Calculated properties

orthorhombic niobium(V) oxide (Nb₂O₅) in Pbam, #55 (+1.5% biaxial strain parallel to (001)) was studied in DFT-PBE, where its longest distance from Nb to its first shell of neighbours equals 2.127 Å and its strain normal to the (001) plane equals 0.567 %.
Within PET-OMat-S (machine-learned potential), ThPd2Ge2 in I4/mmm is found to have a formation energy of -0.8 eV per atom.
CuPt-ordered GaAlAs₂ in R3m, #160 was studied in DFT-PBE, where its lattice constant a equals 4.060 Å, its lattice constant c equals 19.88 Å, its density equals 4.328 g/cm³, its mean distance to the nearest neighbour equals 2.484 Å, its shortest distance from Ga to its first shell of neighbours equals 2.489 Å and its longest distance from Ga to its first shell of neighbours equals 2.492 Å.
tetragonal Ga₃AsSb₂ in I4̄m2, #119 (uniaxial [001] strain of -2.4%) was studied in DFT (r2SCAN), where its energy relative to the unstrained cell equals 3.450 meV/atom and its uniaxial stress, positive in tension equals -1.609 GPa.